## bare Au(111) substrate, ordered monolayer of the phosphonic acid C7H9O3P (R-PO(OH)2 → RPO3H* + ½ H2, R = benzyl), 3.43 molecules per nm², 1 per cell
rev-vdW-DF2 results
remark: without the herringbone reconstruction
mean count of surface attachment bonds: 2 per molecule
average length of the bonds between the molecule's oxygen and surface gold: 2.33 Å

## bare Cu(111), ordered monolayer of the phosphonic acid C6H2F5O3P (R-PO(OH)2 → RPO3H* + ½ H2, R = pentafluorophenyl), 3.64 molecules per nm², 2 per cell
rev-vdW-DF2 results
mean count of surface attachment bonds: 2 per molecule